Computed values

Compound & Space group & System & Functional & Remark & Result \\
\hline
monoclinic hafnia & - & Ba–Ba complex (Ba_Hf–Ba_Hf) & r2SCAN meta-GGA & Ba_Hf–Ba_Hf(-2) has rearranged away from the named sites; the host may rearrange around Ba_Hf(0) & binding energy (positive if they attract) (Ba_Hf(-2) + Ba_Hf(0) → Ba_Hf–Ba_Hf(-2)) 1.44 eV \\
CaIn2(10-10) surface & P63/mmc & top layer half a plane of Ca, then In & r2SCAN meta-GGA & - & surface energy 0.9 J/m2 \\
BaZnSbF(001) surface & P4/nmm & top layer half a plane of Ba, then 2 F and, on the other side, top layer half a plane of Ba, then Sb & r2SCAN meta-GGA & - & mean surface energy 0.73 J/m²; mean tensile surface stress averaged over directions -0.2 N/m \\
aluminum phosphite(11-22) surface & P63/m & top layer H, then 2 O (out of PO3), Al2HPO2 (out of Al2HP2O2), O, P (out of Al2HP2O2), PO (out of PO3), H and 2 O, from the bulk band edges & HSE06 hybrid DFT & - & electron affinity 0.1 eV \\